First-principles data

[PBEsol] YNbO4 in P21/c (remark: doubtful): average electron effective mass = 0.66 m0